Compound	Symmetry	Case	Method	Remark	Result
hexagonal SrAl	P6_3/mmc, hexagonal	-	LDA	-	DOS within ~0.2 eV of E_F 0.657 states/eV per atom
rhombohedral MgNi4Ga3	R-3m, rhombohedral	-	PBEsol	-	bulk elastic modulus 150 GPa
Ga3AlP2Sb2	Pmm2	-	GAM	-	calculated largest gap near E_F 0.344 eV; calculated gap between the highest occupied and lowest unoccupied levels 0.344 eV
tetragonal MnPdNiGa	I-4m2, tetragonal	(100) surface, film thickness 5.7 Å	PBEsol+DMFT	-	maximum long-time d-shell magnetic moment in the paramagnetic phase 3.992 Bohr magnetons; largest instantaneous d-electron local moment 4.056 Bohr magnetons
Ru5Rh3Co4	P3m1	-	MACE-MPA-0 (machine-learned potential)	-	elastic modulus C44 110.6 GPa; Poisson's ratio (Voigt–Reuss–Hill average) 0.277
trigonal Ti10Si7	P-31m, trigonal	neutral O interstitial defect, supercell of 34 atoms	r2SCAN	-	DOS within ~0.4 eV of E_F 0.579 states/eV per atom
monoclinic SrCuBiSe3	P2_1/m, monoclinic	(010) surface, film thickness 8.2 Å	HISS+SOC	-	electron affinity 3.64 eV
monoclinic ZrTi2Pd3GeSi2	Cm, monoclinic	-	r2SCAN	-	m_h* (harmonic average over directions) 0.725 m_e; median of the optical transition energies 2.775 eV; formation energy referenced to the Imm2 phases of Ti3Pd3GeSi2 and Zr3Pd3GeSi2 11.27 meV atom⁻¹
Hf2PdAl3	P63/mmc	Si substituting for Al, 1 in 18	MACE-MPA-0 (machine-learned potential)	-	substitutional energy 0.08 eV
monoclinic ordered Cd0.625Hg0.375Se0.5Te0.5	Pm, monoclinic	Te-site Cl (site 1 of 4), 1 of 8 replaced	MS-B86bl	doubtful: it includes the strain energy of another functional's geometry	substitutional energy 0.09 eV
trigonal InAl2	P-3m1, trigonal	Al-site Ge, 1 of 18 replaced	AM05	-	DOS within ~0.4 eV of E_F 0.413 states/eV per atom
monoclinic ordered Mo0.75W0.25O3	Cm, monoclinic	-	rev-vdW-DF2	-	cell volume per atom 12.7 Å³/atom